{"compound": "Zr-N scission by OH⁻ at an oxidized Zr nitride surface (aqueous, cluster model Zr(OH)3-NHZr(OH)3)", "system": "3 more waters included explicitly, 1 mol dm⁻³ etchant, proceeds by hydrolysis", "method": "PBE0-D3(BJ)/SMD//B3LYP-D4", "remark": "this method missed its lab check; no saddle was found, so a constrained structure stands in for it; includes the metal's uptake of water; the metal may hold too few waters; forms with a further bridge, which can be much lower, were left out", "Gibbs energy of the transition state relative to the separated reactants (Zr-N breaks, 25 °C) [kJ/mol]": -93.0}
{"compound": "aqueous oxidation of the Ge-Ge bond of GeH(SiH3)2-GeH3 (a cluster model of SiGe) by peracetic acid", "system": "microsolvated by 3 additional waters, 1 mol/L etchant, concerted oxidation", "method": "ωB97M-V/C-PCM//B3LYP-D4", "remark": "this method missed its lab check; probably too high, as this functional overestimates saddles with a long O-O bond", "Gibbs energy of the transition state relative to the separated reactants (2 Ge-O bonds form, Ge-Ge breaks and O-O breaks, 25 °C) [kJ/mol]": 167.0}
{"compound": "H3O⁺-mediated hydrolytic rupture of the Hf–N bond of the oxidized hafnium nitride surface model Hf(OH)3-NHHf(OH)3 in aqueous acid", "system": "3 more waters included explicitly, 1 mol dm⁻³ etchant, proceeds by hydrolysis", "method": "ωB97M-V/C-PCM//B3LYP-D4", "remark": "this method missed its lab check; no saddle was found, so a constrained structure stands in for it; includes the metal's uptake of water; the metal may hold too few waters; forms with a further bridge, which can be much lower, were left out", "Gibbs energy of the transition state relative to the separated reactants (Hf-N breaks, 25 °C) [kJ/mol]": -138.4}
{"compound": "splitting of the Si–Si bond of the Si model cluster SiH2(SiH3)-SiH3 by HF acting with HCl under aqueous conditions", "system": "3 extra explicit H2O, [preassociated etchant] = 1 M, direct route, no adduct", "method": "DLPNO-CCSD(T)/CBS//B3LYP-D4 plus ωB97M-V/SMD solvation", "remark": "this method missed its lab check", "Gibbs energy of the transition state relative to the separated reactants (Si-F forms, Si-Si breaks and 3 H transfers, 25 °C) [kJ/mol]": 143.9, "Gibbs energy of the product complex relative to the separated reactants (25 °C) [kJ/mol]": -54.7}
{"compound": "aqueous cleavage of the Zn-O bond of Zn(OH)(H2O)2-OSn(OH)3 (a cluster model of an oxide of In, Ga, Zn or Sn, such as IGZO or ITO) by acid hydrolysis with H3O⁺", "system": "3 more waters included explicitly, 1 mol dm⁻³ etchant, proceeds by hydrolysis", "method": "ωB97M-V/C-PCM//B3LYP-D4", "remark": "this method missed its lab check; includes the metal's uptake of water; the metal may hold too few waters; forms with a further bridge, which can be much lower, were left out", "Gibbs energy of the transition state relative to the separated reactants (Zn-O breaks, 25 °C) [kJ/mol]": -107.9, "Gibbs energy of the product complex relative to the separated reactants (25 °C) [kJ/mol]": -111.8}
{"compound": "aqueous Ge–H oxidation reaction between CH3C(O)OOH and the Ge(GeH3)2(OH)-H cluster model of Ge", "system": "microsolvated by 3 additional waters, 1 mol/L etchant, concerted oxidation", "method": "ωB97M-V/C-PCM//B3LYP-D4", "remark": "this method missed its lab check; probably too high, as this functional overestimates saddles with a long O-O bond", "Gibbs energy of the transition state relative to the separated reactants (Ge-O forms, H-O forms, Ge-H breaks and O-O breaks, 25 °C) [kJ/mol]": 123.9}
{"compound": "oxidation of the Si-Si bond in the SiGeSn cluster model Si(SiH3)(SnH3)(OH)-SiH3 by aqueous H2O2", "system": "microsolvated by 3 additional waters, 1 mol/L etchant, concerted oxidation", "method": "ωB97M-V/C-PCM//B3LYP-D4", "remark": "this method missed its lab check; probably too high, as this functional overestimates saddles with a long O-O bond", "Gibbs energy of the transition state relative to the separated reactants (2 Si-O bonds form, Si-Si breaks, O-O breaks and 4 H transfers, 25 °C) [kJ/mol]": 142.9}
{"compound": "Br2-induced oxidation in water of the In–As linkage in an InCl2(H2O)–AsH2 cluster representing InAs", "system": "microsolvated by 3 additional waters, 1 mol/L etchant, concerted oxidation", "method": "LC-ωPBE-D3(BJ)/SMD//B3LYP-D4", "remark": "this method missed its lab check; no saddle was found, so a constrained structure stands in for it; in ωB97M-V/SMD it lies below a neighboring minimum, so is no barrier from that side; includes the metal's uptake of water; the metal may hold too few waters", "Gibbs energy of the transition state relative to the separated reactants (In-Br forms, As-Br forms, In-As breaks and Br-Br breaks, 25 °C) [kJ/mol]": 10.2}
{"compound": "oxidation of GeH3–SnH3 (GeSn model cluster) at the Ge–Sn bond by CH3COOOH(aq)", "system": "microsolvated by 3 additional waters, 1 mol/L etchant, concerted oxidation", "method": "ωB97M-V/SMD//B3LYP-D4", "remark": "this method missed its lab check; probably too high, as this functional overestimates saddles with a long O-O bond", "Gibbs energy of the transition state relative to the separated reactants (Ge-O forms, Sn-O forms, Ge-Sn breaks and O-O breaks, 25 °C) [kJ/mol]": 139.0}
{"compound": "aqueous cleavage of the Sn-O bond of Sn(CH3)(OH)2-OSn(OH)2CH3 (a cluster model of a tin-oxo resist) by water (helped by NH3)", "system": "3 more waters included explicitly, 1 mol dm⁻³ etchant, proceeds by hydrolysis", "method": "ωB97M-V/C-PCM//B3LYP-D4", "remark": "this method missed its lab check; no saddle was found, so a constrained structure stands in for it; includes the metal's uptake of water; the metal may hold too few waters; forms with a further bridge, which can be much lower, were left out", "Gibbs energy of the transition state relative to the separated reactants (Sn-O breaks, 25 °C) [kJ/mol]": 2.9}
{"compound": "breaking of the Sn-O bond in a cluster model of SnO2, Sn(OH)3-OSn(OH)3, on reaction with OH⁻ in the aqueous phase", "system": "6 more waters included explicitly, 1 mol dm⁻³ etchant, proceeds by hydrolysis", "method": "ωB97M-V/C-PCM//B3LYP-D4", "remark": "this method missed its lab check; in ωB97M-V/SMD it lies below a neighboring minimum, so is no barrier from that side; includes the metal's uptake of water; the metal may hold too few waters; forms with a further bridge, which can be much lower, were left out", "Gibbs energy of the transition state relative to the separated reactants (Sn-O breaks, 25 °C) [kJ/mol]": -143.0}
{"compound": "H3O⁺-mediated hydrolysis of the Si–O bond of Si(CH3)3-OSi(CH3)3 in water", "system": "3 extra explicit H2O, [etchant] = 1 M, direct route, no adduct", "method": "ωB97M-V/C-PCM//B3LYP-D4", "remark": "this method missed its lab check; a structure keeps a stray imaginary mode; probably too high, as the hydronium must stay beside the bond", "Gibbs energy of the transition state relative to the separated reactants (Si-O forms and Si-O breaks, 25 °C) [kJ/mol]": 87.1}
{"compound": "Br2-induced oxidation in water of the In–Sb linkage in an InCl2(H2O)–SbH2 cluster representing InSb", "system": "microsolvated by 3 additional waters, 1 mol/L etchant, concerted oxidation", "method": "ωB97M-V/C-PCM//B3LYP-D4", "remark": "this method missed its lab check; in ωB97M-V/SMD it lies below a neighboring minimum, so is no barrier from that side; includes the metal's uptake of water; the metal may hold too few waters", "Gibbs energy of the transition state relative to the separated reactants (In-Br forms, Sb-Br forms, In-Sb breaks and Br-Br breaks, 25 °C) [kJ/mol]": 39.7}
{"compound": "Ge-H oxidation of GeH2(GeH3)-H (Ge cluster model) by H2O2(aq)", "system": "microsolvated by 3 additional waters, 1 mol/L etchant, concerted oxidation", "method": "ωB97M-V/SMD//B3LYP-D4", "remark": "this method missed its lab check; probably too high, as this functional overestimates saddles with a long O-O bond", "Gibbs energy of the transition state relative to the separated reactants (Ge-O forms, H-O forms, Ge-H breaks, O-O breaks and 4 H transfers, 25 °C) [kJ/mol]": 168.2}